compound, space group, theory, net moment [μB per atom]
monoclinic Si3P2, C2/m, DFT-r2SCAN, 0.0
behierite (TaBO4), -, r²SCAN+rVV10, 0.0